Simulation summary

the reaction Co(acac)3(g) + 9/2 SiH2I2(g) → CoSi2(s) + 5/2 SiI2(g) + 9/2 C2H2(g) + 6 CO(g) + 21/2 H2(g) + 4 I(g), acac: acetylacetonate | r²SCAN+rVV10//rev-vdW-DF2 (remark: this method missed its lab check, putting depositions too far uphill) | electronic reaction energy 32.35 eV | reaction free energy with each gas at 1 bar (200 °C) 15.52 eV | reaction free energy with each gas at 1 bar (300 °C) 12.51 eV | reaction free energy with each gas at 1 bar (400 °C) 9.48 eV
Si dangling bond (backed by one Ge, one O and one Si) near the interface of HfO2/SiO2 on Si0.5Ge0.5(001) strained to Si, 0.4 Å into the Si0.5Ge0.5 from interface 4, the lower (001) face of Si0.5Ge0.5 against SiO2, total charge +1, reaction: Si-H + H on an anion → bare Si + H2 | HISS + transition-state theory with a kT/h prefactor (remark: one path at one site in one model; the reactants have a lower arrangement; the same calculation in HSE06 missed its lab check) | log10 of the zero-point-corrected forward rate per second (at 125 °C) 2.0 | log10 of the zero-point-corrected forward rate per second (at 400 °C) 6.7
sapphire (aluminium oxide), N_O-V_O, charge +3, atom: Al with 3 O at 1.75 to 1.76 Å and 1 N at 1.80 Å, 1.8 Å from the defect | PBEsol ΔSCF on r²SCAN geometries (remark: such values missed their lab check, which had only other elements) | core-level Al 2p binding-energy shift (relative to the perfect crystal) 0.78 eV
silicon-doped germanium (Fd-3m) with a substitutional dopant concentration of 6.8×10²⁰ cm⁻³ (1.56 at.%), periodic neutral impurities, r2SCAN lattice of the undoped host, spin-orbit coupling neglected, conduction band minimum taken at the L point | TASK on r²SCAN geometries (remark: not checked against measurements) | band velocity relative to the undoped band's (corrected for the array's band folding, conduction band, at the level that one electron per dopant would reach) 0.99 | spectral weight kept by the unfolded band (conduction band, at the level that one electron per dopant would reach) 99 % | share of the band on Si (conduction band, at the level that one electron per dopant would reach) 1.1 % | share of the band on the replaced atom before doping (conduction band, at the level that one electron per dopant would reach) 1.6 %
rock salt AlN with Mg on 8.33% of the cation sites and Ta on 4.17% of the cation sites, stress-free, one quasi-random Al42Mg4Ta2N48 cell | r²SCAN+rVV10 (remark: the same calculation in HSE06 missed its lab check) | theoretical band gap (counting any defect levels) 2.2 eV
W(110) (clean surface), MoF6 adsorbed on a full inhibitor layer of pyridine (bound by pyridine → C5H4N* + ½ H2; 4.7 per nm²), 1.48 nm² slab cell, gas phase at 10 Pa | transition-state theory on r²SCAN+rVV10 (remark: not checked against measurements; each molecule is taken to wait as the bound ion; the adsorbed precursor is ionized, so this holds only at about one per cell; with estimated vibrations) | log10 of the equilibrium fractional coverage by the intact molecule, ignoring reactions (400 °C) 0.0
a parallel bilayer of MoSe2 in AbA BcB stacking, under a vertical pressure of 8 GPa, sites lettered from the bottom, anions in capitals | optB86b-vdW (remark: not checked against measurements; sensitive to the choice of valence shells) | interlayer spacing between the facing atomic planes 2.649 Å
amorphous phosphosilicate with a 1:8 phosphorus-to-silicon atom ratio (represented by Si32P4O74), reaction Si-O + H2 → Si-H + H-O of one molecule with one Si-O bond, one representative site, d(Si–O) = 1.62 Å, ∠Si–O–Si = 148°, attacked Si bound to 4 O, leaving O to 2 Si | transition-state theory on r²SCAN+rVV10 (remark: not checked against measurements; the glass is a bond-switching model; may be several orders of magnitude too high; no tunnelling or back reaction) | log10 of the rate constant in s⁻¹ (once the molecule is beside the bond, 25 °C) -33.5 | log10 of the rate per bond in s⁻¹ (in equilibrium with the gas at 1 bar, 25 °C) -41.1
a-SiO2 (4.1 OH/nm²), reaction Mo(CO)6 → Mo(CO)5* + CO at a full inhibitor layer of pivalic acid (bound by tBuCOOH + OH* → C5H9O2* + H2O; 2.8 per nm²), less one molecule per cell,, supercell area of 1.45 nm² | r²SCAN+rVV10 (remark: not checked against measurements; one patch of a glass that a learned potential made; the slab has a lower form) | transition-state energy (relative to the separated reactants) 0.73 eV | activation barrier (from the adsorbed state) 1.39 eV | shift of the transition-state energy by the inhibitor (inhibited less uninhibited surface, each at its best site) 0.35 eV | reaction energy (from the separated reactants to the adsorbed products) 0.37 eV | reaction energy (from the separated reactants to the separated products) 0.61 eV
amorphous InGaZnO4 of low density (5.53 g/cm³), In atom (bonded to 4 O at 2.01 to 2.14 Å), defect-free, quenched sample 7 | LAK on r²SCAN geometries (remark: such values missed their lab check, which had only other elements; a learned potential made the glass) | quadrupole coupling C_Q of ¹¹⁵In 313 MHz
amorphous In-Ga-Zn-O (In:Ga:Zn = 1:4:1), O atom (bonded to 2 In and 1 Ga; 3.23 Å from the defect) at interstitial H (charge -1; as a hydroxyl; nearest metals Ga at 2.4 Å, Zn at 2.6 Å, In at 2.8 Å, In at 2.9 Å and Ga at 3.2 Å) | DFT-r2SCAN (remark: such values missed their lab check; a learned potential made the glass; metals trap two of the electrons, and in HSE06 such forms are almost never as stable as charge +1) | quadrupole coupling C_Q of ¹⁷O 5.09 MHz | field-gradient asymmetry η 0.45
gallium(III) nitride in P63mc, WZ structure, constant hydrostatic P = 4 GPa, tension ∥ [2-1-10], other σij relaxed, σ and ε referenced to the hydrostatic state at P | DFT-PBEsol | true tensile stress (at 25% tensile strain) 35.5 GPa
adsorbed O2 on Al/Ir-terminated IrAl(110) | r²SCAN+rVV10//rev-vdW-DF2 (remark: the same calculation in rev-vdW-DF2 missed its lab check on binding energies; some starts fell apart, so it may be short-lived) | harmonic free energy of adsorption at 10 Pa (200 °C) 0.01 eV | harmonic free energy of adsorption at 10 Pa (300 °C) 0.25 eV | harmonic free energy of adsorption at 10 Pa (400 °C) 0.50 eV
neutral complex [NbO(NH3)(OH)3(H2O)] in water, S = 0 state in a distorted octahedral environment | B3LYP-D4/C-PCM with no outer waters | O-H bond length of the most positive H 0.970 Å | zero-point energy 269.7 kJ/mol | coordination number of Nb 6
A15 GeMo3, orientation-averaged, single crystal, diffuse surface scattering (p = 0) | PBEsol + a Boltzmann size-effect model (remark: not checked against measurements; its bulk resistivity comes from a calculation that missed its lab check) | thin-film resistivity at 295 K (5 nm thick) 23.5 μΩ cm | thin-film resistivity at 295 K (10 nm thick) 19.0 μΩ cm | thin-film resistivity at 295 K (20 nm thick) 16.7 μΩ cm | thin-film resistivity at 295 K (50 nm thick) 15.4 μΩ cm
NH(ads) → H(ads) + N(ads) on Mo(110) at 7.1 nm⁻² NH precoverage, A = 1.12 nm² | r²SCAN+rVV10//rev-vdW-DF2 (remark: not checked against measurements; the layer rearranges into a higher form than its reference, and a lower one may exist; the layer has a lower arrangement that the search missed; the search may have missed a lower arrangement of the layer) | reaction energy (each species adsorbed separately) -0.37 eV